Calculated properties

gamma-P3N5 [#44] | DFT-r2SCAN (remark: without LO-TO splitting) | highest zone-center phonon 1202 cm⁻¹
B4N3P [#6] | PET-MAD-S 1.6+D3(BJ) (machine-learned potential) | bulk modulus 273 GPa
Ni2RuW [#119] | HISS | density of states within about 0.2 eV of the Fermi level 0.427 states/eV per atom | mean Fermi velocity 5.353 10⁵ m/s | shear modulus (Hill average) 127.7 GPa | Young's modulus (Hill average) 337.5 GPa | elastic constant C11 404.7 GPa | elastic constant C12 253.7 GPa
CoCaAgH6 [#216] | SCAN0 | calculated band gap 4.57 eV
GaInNAs [#26] | DFT-r2SCAN (remark: without LO-TO splitting) | highest zone-center phonon 579 cm⁻¹
AlIn4As2Sb3 [#8] | r2SCAN+rVV10 (remark: doubtful: the gap is so narrow that the bands may be inverted) | electron effective mass 0.03 electron masses
C15 V2Ta [#227], biaxially strained by +1.6% in the (111) plane | DFT-HSE06 | calculated band gap 0.00 eV; vs expt.: unstrained V2Ta (C-15, Fd-3m): band gap = 0 eV (a metal, no gap)
Ga2AlPAs2 [P3m1], +0.75% biaxial strain in the (0001) plane | PET-OMat-S (machine-learned potential) | volume 23.0 Å³ per atom
Al5As2Sb3 [#160] | WC | hole mass (harmonic mean over directions) 0.200 m_e
GeSi3 [P-3m1] | SG4 | lowest optical phonon at the zone centre (negative if imaginary) 63.96 cm⁻¹
RuTiSr2O6 [#87] | TM | magnetic moment 0.20 μB per atom
AgIr5 [#123] | DFT-r2SCAN | volume 14.7 Å³ per atom
Al3In3As3N2Sb [#8] | DFT-r2SCAN | density 5.198 g/cm³ | mean distance to the nearest neighbour 2.214 Å | lattice constant a 13.00 Å | lattice constant b 3.933 Å | lattice constant c 10.96 Å | β of the conventional cell 114.2 °
V2Ta2CN [#44] | DFT-PBEsol | longitudinal speed of sound in a polycrystal 5.593 km/s | transverse speed of sound in a polycrystal 2.877 km/s | elastic Debye temperature 415.9 K
GeSi7C2 [#160] | SG4 | volume 16.0 Å³ per atom
Al2GaInP4 [#8], biaxially strained by -1.5% in the (001) plane | DFT-PBEsol | energy relative to the unstrained cell 4.337 meV/atom | mean in-plane stress, positive in tension -2.181 GPa
AgV5 [#65] | DFT-HSE06 | density of states within about 0.2 eV of the Fermi level 0.538 states/eV per atom
Co4AgTa [#216], constrained to the TaRhCo4 lattice | optB86b-vdW | magnetic moment 0.46 μB per atom
Y2O2Se [P-3m1], +1.2% biaxial strain in the (0001) plane | DFT-r2SCAN | strain normal to the (0001) plane -0.846 %
Mo3TiN4 [#187] | DFT-HSE06 | density of states within about 0.2 eV of the Fermi level 0.317 states/eV per atom
AlPdMg5 [#123] | PET-OMat-S (machine-learned potential) | elastic constant C44 37.77 GPa | Poisson's ratio (Hill average) 0.293 | longitudinal speed of sound in a polycrystal 5.424 km/s | transverse speed of sound in a polycrystal 2.935 km/s | elastic Debye temperature 355.2 K
GaCuLaSr [#216] | DFT-PBEsol | density of states within about 0.2 eV of the Fermi level 0.687 states/eV per atom | mean Fermi velocity 4.482 10⁵ m/s | shear modulus (Hill average) 23.43 GPa | Young's modulus (Hill average) 60.32 GPa | elastic constant C11 71.21 GPa | elastic constant C12 35.16 GPa
AlNi2Mg [#225] | AM05 | volume 12.6 Å³ per atom
B32 AlLi, biaxially strained by +1.5% in the (110) plane | rev-vdW-DF2 | volume 16.5 Å³ per atom